[HISS] PdIn (Pm-3m), Ti substituting for In, 12.5% Ti: N(E) within ~0.4 eV of EF = 0.341 states/eV per atom
[r²SCAN] hexagonal Zn3STe2 (P6_3mc), P(S) defect, 1/8 substitution: cell length a = 4.136 angstrom, unit-cell parameter c = 20.61 angstrom, average bond length at the dopant site (4 nearest neighbors) = 2.336 angstrom, change in cell volume per atom = -0.260 %
[GGA-PBEsol] trigonal SnMn2F6(11-20) (P-31m), 5.5 Å thick film: maximum local spin moment = 4.178 Bohr magnetons
[r²SCAN] L12 Fe3Ge, Li(Fe) defect, 1/24 substitution (remark: doubtful: it includes the strain energy of another functional's geometry): substitution energy E_sub = 0.3 eV
[AM05] rhombohedral VTiSc2O6 (R3) (remark: not the ground state): maximum local spin moment = 2.219 Bohr magnetons
[DFT-LDA] monoclinic TiSi4C5 (Cm) (remark: doubtful: it includes the strain energy of another functional's geometry): E_f = -0.2 eV/atom
[GGA-PBEsol] Ga6As5Sb (Pmm2), neutral As vacancy (site 2 of 3), 24-atom cell (remark: doubtful: the moment doesn't fit the electron count, so bands are partly filled on this k-mesh): total magnetic moment per cell = 0.667 Bohr magnetons, maximum local spin moment = 0.063 Bohr magnetons
[DFT-LDA] hexagonal CuAuCa2P2 (P-6m2): N(E) within ~0.4 eV of EF = 0.267 states/eV per atom
[r²SCAN] triclinic GaIn2B7N10 (P1): volume per atom = 8 Å3/atom
[MS-PBEl] monoclinic PtTi2S4Se2 (Cm) (remark: doubtful): harmonic mean of the directional hole effective masses = 0.468 m₀
[r²SCAN] orthorhombic EuI2 (Pbca), neutral V(I) defect (3-fold site), 24-site supercell, μ_I at the I-rich limit: formation energy E_f = 3.9 eV
[r²SCAN] orthorhombic Mo7TaNb (Fmm2): volume per atom = 16 Å3/atom